Formula; Symmetry; System; Method; Remark; Surface energy γ [J/m2]; experiment
W-Rh compound WRh2; Pnma; (010) face, 6.5 Å slab; WC; doubtful: it includes the strain energy of another functional's geometry; 3.03; -
MoRhP (molybdenum rhodium phosphide); Pnma; (010) face, 7.8 Å slab; SevenNet-0 (machine-learned potential); -; 1.28; -
(001) gallium phosphide surface; P42/mnm; 7.7 Å slab; HSE06; -; 0.75; GaP (F-43m): surface energy 0.94 J/m² ((110) face, fracture energy, fracture experiments)
Y-Pd-Au compound YPd3Au4; Immm; (100) face, 5.9 Å slab; HSE06; doubtful: it includes the strain energy of another functional's geometry; 1.32; -
Nb4W3; Cm; (010) surface, 8.0 Å film; r2SCAN; -; 3.23; -
InAlN2 (indium aluminum nitride); Pna21; (010) face, 10.0 Å slab; PET-OMat-S (machine-learned potential); -; 1.74; -
(010) NiSiSe surface; Pca21; 11.4 Å slab; PBEsol+U; doubtful: it includes the strain energy of another functional's geometry; 0.67; -
YIrSi3 (yttrium iridium silicide); I4mm; (100) face, 8.3 Å slab; MS-PBEl; doubtful: it includes the strain energy of another functional's geometry; 1.29; -
LaPdGa2Si (lanthanum palladium gallium silicide); Imm2; (100) face, 4.2 Å slab; PET-MAD-S 1.6 (machine-learned potential); -; 1.15; -
PtPd2Te6 (platinum palladium telluride); R-3; (10-10) face, 8.1 Å slab; r2SCAN; -; 0.67; -
Pd-Ni compound PdNi; P3m1; (11-20) face, 6.6 Å slab; PBEsol; -; 2.03; -
ZrNi5Al4; P4/mmm; (110) surface, 6.1 Å film; PBEsol; -; 1.75; -
FeCo4Ge (iron cobalt germanide); C2/m; (100) face, 14.9 Å slab; HISS; doubtful: it includes the strain energy of another functional's geometry; 1.00; -
Nb4V2C3 (niobium vanadium carbide); P31m; (10-10) face, 9.1 Å slab; HISS; doubtful: it includes the strain energy of another functional's geometry; 3.36; -
Pt4Ni3Ga; I4/mmm; (100) surface, 5.8 Å film; r2SCAN; doubtful; 2.08; -
Fe2CoNi3; Cmmm; (010) surface, 15.7 Å film; EAM (force field); -; 1.78; -
Pt7Pd2; P-31m; (0001) surface, 6.8 Å film; r2SCAN; -; 1.64; -
Ba2CuO3 (barium copper oxide); Immm; (100) face, 3.8 Å slab; r2SCAN; -; 0.75; -
In2Ga2AlSb5 (indium gallium aluminum antimonide); I-4m2; (100) face, 6.7 Å slab; PBEsol; -; 0.53; -
Cd2SeTe; I-42d; (110) surface, 6.7 Å film; HSE06; -; 0.29; -
Ga4AlAs5 (gallium aluminum arsenide); I-4; (100) face, 18.0 Å slab; r2SCAN; doubtful: it includes the strain energy of another functional's geometry; 1.17; -
La-Pt-Pd compound La2PtPd2; Immm; (001) face, 4.0 Å slab; HSE12s+SOC; doubtful: it includes the strain energy of another functional's geometry; 1.56; -
Ir-Rh compound Ir3Rh; I4/mmm; (100) face, 9.5 Å slab; r2SCAN; -; 3.04; -
(110) TaYN2O surface; Pmc21; 12.5 Å slab; HSE06; -; 1.43; -
BaCaCdSb2; Cmc21; (100) surface, 4.7 Å film; HSE06; -; 0.67; -
CaZn2Bi2; P-3m1; (10-11) surface, 10.4 Å film; HSE06; doubtful: it includes the strain energy of another functional's geometry; 0.26; -
(110) NiPS surface; P21/c; 7.7 Å slab; HSE06; doubtful: it includes the strain energy of another functional's geometry; 0.71; -
YB; Cmcm; (100) surface, 3.5 Å film; HSE06; doubtful: it includes the strain energy of another functional's geometry; 1.61; -
SrPtGa; P-6m2; (11-20) surface, 8.6 Å film; PBEsol; -; 0.93; -
MgPt2Si2 (magnesium platinum silicide); C2/m; (010) face, 10.3 Å slab; r2SCAN; -; 2.07; -
(110) B2 CdLu surface; -; 7.7 Å slab; PET-MAD-S 1.6 (machine-learned potential); -; 1.23; -
Pd-Au-In compound Pd8AuIn2; C2/m; (110) face, 7.7 Å slab; HSE06; doubtful: it includes the strain energy of another functional's geometry; 1.42; -